DFT results

vdW-DF3-opt2 predicts that Ac2BiBr2 [R-3m] has a calculated band gap of 0.0 eV.